Within rev-vdW-DF2, the reaction Ti(CH3)Cl* → TiCl* + CH3* on Al-terminated Al3Ti(110) (remark: this method missed its lab check) is found to have an activation energy from the adsorbed reactant of 0.89 eV.
P42/nmc-phase ZrO₂ whose cation sites are 6.25% Ba and whose O sites are 3.12% vacant, the vacancies compensating the dopant (stress-free, one quasi-random Zr30Ba2O62 cell) was studied in GGA-PBEsol (remark: not checked against measurements; the tetragonal cell is distorted, and is tetragonal only on average), where its shortest edge length of the pseudo-cubic unit cell equals 5.112 Å, its intermediate axis length of the pseudocubic unit cell equals 5.129 Å and its longest edge of the pseudocubic cell equals 5.204 Å.
The reaction O-H* + Hf(OtBu)4 → O-Hf(OtBu)3* + tBuOH (Hf(OtBu)4 = tetrakis(tert-butoxo)hafnium) at a full inhibitor layer of trimethoxy(propyl)silane (bound by Si(nPr)(OMe)3 + H* → SiC5H13O2* + CH4O; 2.5 per nm²), less one molecule per cell, on amorphous HfO₂ with 6.7 OH/nm² (1.19 nm² cell, gas at 10 Pa) was studied in transition-state theory on rev-vdW-DF2//r2SCAN+rVV10 (remark: not checked against measurements; crowded by its periodic images; from a constrained structure, not a true saddle; one patch of a glass that a learned potential made; the top may be a constrained point on the way into the layer; with estimated vibrations), where its lg(r_net / s⁻¹) per site, competing pathways excluded, T = 150 °C equals -11.9, its lg(r_net / s⁻¹) per site, competing pathways excluded, T = 250 °C equals -11.2 and its lg(r_net / s⁻¹) per site, competing pathways excluded, T = 350 °C equals -10.7.
Within HSE06 on r2SCAN geometries, an In atom (bonded to 6 O; 2.74 Å from the defect) at an O vacancy holding two H (charge +2; as one H on metal and a hydroxyl; the missing O was bonded to 4 In; nearest metals In at 2.0 Å, In at 2.1 Å, In at 2.4 Å, In at 2.6 Å and In at 3.5 Å) in amorphous In-Zn-O with In:Zn = 1:1 (remark: such values missed their lab check, which had only other elements; a learned potential made the glass) is found to have a quadrupole coupling constant C_Q of ¹¹⁵In of -262 MHz.